Computed values

[HSE06] AlN, Mg substituting for Al, charge 0, spin 1/2, about C3v symmetry, nucleus: Mg with 4 N at 1.99 to 2.25 Å, part of the defect, 2.25 Å from the atom with the most spin: e²qQ/h for ²⁵Mg = 22.9 MHz, electric field gradient asymmetry parameter = 0.00, Voronoi spin population of the atom = 0.022 electrons, net s-electron spin within the atom's projector augmented-wave sphere = -0.004 electrons, net p-electron spin within the atom's projector augmented-wave sphere = 0.006 electrons, integrated d spin density inside the atomic PAW sphere = 0.005 electrons
[DD-PBE0 on HSE06 geometries] cassiterite (O2Sn), Mg substituting for Sn, charge +1, spin 3/2, about Cs symmetry, nucleus: Mg with 6 O at 1.96 to 2.22 Å, part of the defect, 2.18 Å from the atom with the most spin (remark: a lower, rearranged state exists; the ground state is unsure): e²qQ/h for ²⁵Mg = 8.10 MHz, Voronoi spin population of the atom = -0.011 electrons
[DD-PBE0 on HSE06 geometries] MgO, O monovacancy, charge +1, spin 1/2, about Oh symmetry, nucleus: Mg with 5 O at 2.01 to 2.09 Å, with the most spin, mean of 6 alike: e²qQ/h for ²⁵Mg = 5.94 MHz, Voronoi spin population of the atom = 0.125 electrons
[r2SCAN on HSE06 geometries] 4H-CSi, Mg substituting for Si neighboring interstitial H, 4H polytype, charge 0, spin 1/2, on the quasi-cubic site of Si, about C1 symmetry, nucleus: Mg with 1 H at 1.75 Å and 5 C at 2.00 to 2.60 Å, part of the defect, 2.07 Å from the atom with the most spin (remark: the sign means little, as η is near 1): e²qQ/h for ²⁵Mg = -21.7 MHz